{"formula": "potassium sodium niobium oxide (KNa2Nb2O4)", "sg": "#166", "xc": "PBEsol", "net spin moment [Bohr magnetons per atom]": 0.00}
{"formula": "thallium cadmium iodide (Tl4CdI6)", "sg": "#128", "xc": "r²SCAN+rVV10", "net spin moment [Bohr magnetons per atom]": 0.00}
{"formula": "cesium silver gold iodide (Cs3AgAuI5)", "sg": "#62", "xc": "r²SCAN+rVV10", "net spin moment [Bohr magnetons per atom]": 0.00}
{"formula": "BaCd5", "sg": "P6/mmm", "xc": "PBEsol", "net spin moment [Bohr magnetons per atom]": 0.00}
{"formula": "tantalum rhodium hydride (TaRh3H)", "sg": "#221", "xc": "r2SCAN", "net spin moment [Bohr magnetons per atom]": 0.00}
{"formula": "KNa2Nb2O2(PO4)3", "sg": "C2/c", "xc": "r2SCAN", "net spin moment [Bohr magnetons per atom]": 0.00}
{"formula": "potassium nitrite", "sg": "#14", "xc": "r2SCAN", "net spin moment [Bohr magnetons per atom]": 0.00}
{"formula": "strontium nickel palladium arsenide (SrNiPdAs2)", "sg": "#139", "xc": "r²SCAN+rVV10", "net spin moment [Bohr magnetons per atom]": 0.00}
{"formula": "titanium gallium boride (Ti3GaB2)", "sg": "#160", "xc": "r2SCAN", "net spin moment [Bohr magnetons per atom]": 0.00}
{"formula": "sphene (calcium titanium silicate)", "sg": "#15", "xc": "r2SCAN", "net spin moment [Bohr magnetons per atom]": 0.00}
{"formula": "lithium hydroxide", "sg": "#142", "xc": "HSE06", "net spin moment [Bohr magnetons per atom]": 0.00}
{"formula": "sodium calcium fluoride (NaCa3F6)", "sg": "#166", "xc": "rev-vdW-DF2", "net spin moment [Bohr magnetons per atom]": 0.00}
{"formula": "L12 LaTl3", "sg": "Pm-3m", "xc": "r2SCAN", "net spin moment [Bohr magnetons per atom]": 0.00}
{"formula": "HfOBr2", "sg": "#71", "xc": "r2SCAN", "net spin moment [Bohr magnetons per atom]": 0.00}
{"formula": "PbTeF6", "sg": "Fdd2", "xc": "r2SCAN", "net spin moment [Bohr magnetons per atom]": 0.00}
{"formula": "La5DyAl2", "sg": "Amm2", "xc": "PBEsol", "remark": "4f moments left out", "net spin moment [Bohr magnetons per atom]": 0.00}
{"formula": "AlIn3TeSe5", "sg": "#6", "xc": "r²SCAN+rVV10", "net spin moment [Bohr magnetons per atom]": 0.00}
{"formula": "BaLaPt2 intermetallic", "sg": "#11", "xc": "r2SCAN", "net spin moment [Bohr magnetons per atom]": 0.00}
{"formula": "ordered Zr0.5Ti0.5Te2", "sg": "#10", "xc": "r²SCAN+rVV10", "net spin moment [Bohr magnetons per atom]": 0.00}
{"formula": "Ta4Sc2O2Se11", "sg": "#2", "xc": "r²SCAN+rVV10", "net spin moment [Bohr magnetons per atom]": 0.00}
{"formula": "dysprosium magnesium silicide (Dy2MgSi2)", "sg": "#127", "xc": "r2SCAN", "remark": "4f moments left out", "net spin moment [Bohr magnetons per atom]": 0.00}
{"formula": "TlInSe2", "sg": "Fd-3m", "xc": "r²SCAN+rVV10", "net spin moment [Bohr magnetons per atom]": 0.00}
{"formula": "MgAs2O4", "sg": "#135", "xc": "r2SCAN", "net spin moment [Bohr magnetons per atom]": 0.00}
{"formula": "thorium tin oxide (ThSn2O6)", "sg": "#12", "xc": "r2SCAN", "net spin moment [Bohr magnetons per atom]": 0.00}